NaLi3Sr2Te4 [Cm, monoclinic] by HSE => theoretical electronic band gap 3.29 eV
zinc-blende ZnSe [F-43m] by PBE0-1/3 => theoretical lowest direct bandgap 3.686 eV [measured: band gap = 2.8 eV (cubic)]
Bi2Sb2S3 [R-3m, rhombohedral] by LDA => E_f -0.31 eV/atom
BeSnSb2 [I-42d, tetragonal] by PET-OMAD-S (machine-learned potential) => elastic stiffness constant C44 33.19 GPa, Poisson's ratio from the Hill-averaged bulk and shear moduli 0.283, longitudinal wave velocity of the polycrystalline aggregate 3.876 km s⁻¹, isotropic aggregate VS 2.134 km s⁻¹, Debye temperature from elastic wave velocities 234.7 K
MgPb2ZnSe4 [P-42m, tetragonal] by HSEsol => V/N 30.6 Å³ per atom
MoS2 [R-3m, rhombohedral], lattice fixed to that of HfS2 by vdW-DF (remark: doubtful) => softest optical mode frequency at q = 0 (negative if unstable) -171.3 cm^-1
Lu2SnN [R-3m, rhombohedral] by WC => average DOS within approximately ±0.2 eV of the Fermi level 0.255 states/eV per atom, mean carrier speed at the Fermi energy 6.499 10⁵ m/s
HgSnN2 [I-42d, tetragonal], lattice fixed to that of CdSnN2 by PBEsol+SOC => softest optical mode frequency at q = 0 (negative if unstable) 53.21 cm^-1
MgCd2Zn2S5 [R3m, rhombohedral] by GGA-PBEsol => elastic stiffness constant C13 44.71 GPa, elastic stiffness constant C33 118.9 GPa, elastic stiffness constant C44 17.50 GPa, Poisson's ratio from the Hill-averaged bulk and shear moduli 0.350, longitudinal wave velocity of the polycrystalline aggregate 4.808 km s⁻¹, isotropic aggregate VS 2.308 km s⁻¹
CsBaP [P4/nmm] by PET-OMat-S+D3(BJ) (machine-learned potential) => softest optical mode frequency at q = 0 (negative if unstable) 27.73 cm^-1
TiWVC3 [P3m1, trigonal] by N12 => E_f -0.44 eV/atom
ZnPt2Si2 [C2/m] by r²SCAN => V/N 16.1 Å³ per atom